Calculated properties

r2SCAN+rVV10 gives SrBiO2Cl (Cmcm) a density of 6.18 g/cm³, an energy above competing phases of -55 meV/atom and a cohesive energy of 4.57 eV/atom.